| crystal | case | method | remark | log10(θ) at adsorption-desorption equilibrium for the intact molecule, 250 °C, reactions ignored |
|---|---|---|---|---|
| amorphous HfO2 with 6.7 OH per nm² | tetrakis(ethylmethylamido)hafnium adsorbed, 1.19 nm² cell, gas at 10 Pa | transition-state theory on optB88-vdW//r2SCAN+rVV10 | not checked against measurements; crowded by its periodic images; includes a rearrangement of the surface; one patch of a glass that a learned potential made | 0.0 |
| α-cristobalite SiO₂(101) surface with 4.9 Cl atoms per nm² | methoxo(methyl)bis(methylcyclopentadienyl)hafnium adsorbed, 1.63 nm² surface unit cell, gas-phase pressure of 10 Pa | transition-state theory on rev-vdW-DF2//r2SCAN+rVV10 | not checked against measurements | -9.7 |
| TiN(111) terminated by a full O overlayer where the next N plane would sit, with one H per three O | methoxo(methyl)bis(methylcyclopentadienyl)hafnium adsorbed, 1.62 nm² surface unit cell, gas-phase pressure of 10 Pa | transition-state theory on optB88-vdW//r2SCAN+rVV10 | not checked against measurements | -3.3 |